DFT results

[PET-OMat-S (machine-learned potential)] Cd2NiC10N4O8H14Cl4 (#2): Voigt–Reuss–Hill shear modulus = 8.77 GPa, isotropic Young's modulus in the Voigt–Reuss–Hill (VRH) scheme = 22.80 GPa, Poisson's ratio νH in the Hill approximation = 0.300, isotropic aggregate VP = 3.710 km s⁻¹, shear sound speed (polycrystalline) = 1.984 km s⁻¹, elastic Debye temperature θD = 281.4 K
[HSE] Bi2Tl2Se5 (#164): DOS near EF (about ±0.2 eV) = 0.198 states/eV per atom
[QSGW] Ti2Al2O7 (#12): computed Eg = 6.40 eV
[HSE] Al6BAs7 (#160): computed Eg = 1.14 eV
[mBJ] TiZr3O8 (#121), biaxially strained by +1.6% in the (001) plane (remark: doubtful): effective mass of electrons = 3.01 m_e
[HSE] LuAgRb2F6 (#225): computed Eg = 4.75 eV
[RPA@PBEsol] Cr5Mn3 (#229) (remark: doubtful: it includes the strain energy of another functional's geometry): formation energy from the elements = 0.04 eV per atom
[GGA-PBEsol] Pd2Ni (Pnma), spins alternating (010) planes: computed Eg = 0.00 eV
[r²SCAN] Sn3Ca4O10 (#139): effective mass of electrons = 0.34 m_e
[rev-vdW-DF2] Nb2MoReSe8 (P3m1): DOS near EF (about ±0.4 eV) = 0.533 states/eV per atom
[GGA-PBEsol] AlIn3P2Sb2 (#156), biaxially strained by +1% in the (10-10) plane, cell otherwise fixed: strain-induced change in total energy = 2.161 meV per atom, average in-plane stress (tensile positive) = 1.228 GPa
[PET-OMat-S (machine-learned potential)] Ni2Co3V (#12): cell volume per atom = 11.0 Å³/atom
[BLYP] Ag3RhTiHf (#99): total magnetic moment per atom = 0.00 μB/atom
[optB88-vdW] Ti5Fe4Rh (P4/mmm): total magnetic moment per atom = 0.06 μB/atom
[vdW-DF] WV3 (#71): DOS near EF (about ±0.2 eV) = 1.366 states/eV per atom, mean Fermi velocity ⟨vF⟩ = 3.483 10⁵ m/s
[PET-OMat-S+D3(BJ) (machine-learned potential)] As2S3 (#62): formation energy from the elements = -0.20 eV per atom; vs experiment: As2S3 (orpiment, P21/c): formation enthalpy -83 kJ/mol (single crystal, 298 K)